First-principles data

Within hybrid DFT (HSE06), Ni incorporated on the Zr sublattice in baddeleyite (ZrO2) (net spin moment: 2 μB for charge 0, 1 μB for charge -1) (remark: the same atoms are lower as another defect) is found to have a (-/0) acceptor level above the valence band of 1.05 eV and a (-/0) acceptor level below the conduction band of 4.24 eV.
isolated Zr adatom on an unsupported hBN monolayer was studied in hybrid DFT (HSE06) (remark: such values missed their lab check), where its (+/2+) double donor level above the valence band equals -1.08 eV, its position of the +2/+1 defect transition level relative to E_vac equals -7.65 eV, its (0/+) donor level above the valence band equals 2.53 eV and its position of the +1/0 defect transition level relative to E_vac equals -4.04 eV.
Within DD-RSH-CAM, Er incorporated on the Y sublattice in trigonal YOF (remark: the carriers may be the host's own; a charge may not be stable; the host's gap may be too wide; 4f levels left out) is found to have a (-/0) acceptor level above the valence band of 7.60 eV and a (-/0) acceptor level below the conduction band of 0.92 eV.
Within hybrid DFT (HSE06), the complex formed by S incorporated on the As sublattice and an interstitial H atom in GaAs (lowest-energy structure taken separately for each charge) (remark: the pair may not be bound) is found to have a (0/2+) transition level above the valence band of 0.33 eV, a pressure derivative of the (+2/0) level position above the valence-band maximum of -29 meV/GPa and a rate of change with pressure of E_C − E_T for the (+2/0) level of 147 meV/GPa.